atomic phosphorus adsorbed as a layer on Al-terminated θ-CuAl2(001), supercell area of 1.46 nm²
functional: optB88-vdW//rev-vdW-DF2
remark: not checked against measurements; the surface itself rearranges; at best metastable in rev-vdW-DF2; may be far too high, as forms that rebuild the surface were set aside
adlayer formation energy per adsorbate at 14.4/nm², with gaseous PH3 and H2 as reference states: -0.39 eV

fluorine adatom layer on the NiSi(111) surface exposing both nickel and silicon, supercell area of 1.16 nm²
functional: optB88-vdW//rev-vdW-DF2
remark: not checked against measurements; the surface itself rearranges; at best metastable in rev-vdW-DF2; may be far too high, as forms that rebuild the surface were set aside
mean formation energy per adsorbate at 14.7 per nm², against F2(g): -3.67 eV

SiH3 adsorbed on Ni-terminated δ-Ni2Si(100) (axes b < a < c), supercell area of 1.05 nm²
functional: RPBE//rev-vdW-DF2
remark: not checked against measurements
adlayer formation energy per adsorbate at 7.6/nm², with gaseous SiH4 and H2 as reference states: -0.12 eV

copper (111) substrate carrying an adsorbed layer of atomic oxygen, supercell area of 0.9 nm²
functional: r2SCAN+rVV10//rev-vdW-DF2
remark: may be too high, as it was run without spin
mean formation energy per adsorbate at 1.1 per nm², against O2(g): -1.99 eV
mean formation energy per adsorbate at 4.4 per nm², against O2(g): -1.98 eV